Calculated properties

When F$_3$H$_6$O$_3$V (R3m, #160) (at 6 GPa) is calculated with DFT-r2SCAN, the largest single-site spin moment (m$_{max}$) is 1.532 μ_B.